DFT results

the reaction CH3C(CH)O* + O* → CH3C(C)O* + OH* on Mo(321) was studied in optB88-vdW//rev-vdW-DF2 (remark: the same calculation in rev-vdW-DF2 missed its lab check), where its activation barrier from the separately adsorbed reactants equals 1.35 eV. the reaction CH3CHC(O)CHCHC* + O* → CH2CHC(O)CHCHC* + OH* on Rh(211) was studied in RPBE//rev-vdW-DF2, where its activation barrier from the separately adsorbed reactants equals 1.50 eV. Within r2SCAN+rVV10//rev-vdW-DF2, the reaction Ru(hfac)2* + O* → Ru(CF3C(O)CC(CF3)O)(hfac)* + OH* on Ru(0001) (hfac: hexafluoroacetylacetonate) (remark: the same calculation in rev-vdW-DF2 missed its lab check) is found to have an activation barrier from the separately adsorbed reactants of 2.24 eV. the reaction Ti(NH)Cl3* + H* → Ti(NH)Cl2* + HCl* on the N/Ti-terminated TiN(100) surface was studied in optB88-vdW//rev-vdW-DF2 (remark: the same calculation in rev-vdW-DF2 missed its lab check; only an estimate, as no saddle converged; a reactant or product has no intact minimum), where its activation barrier from the separately adsorbed reactants equals 2.83 eV.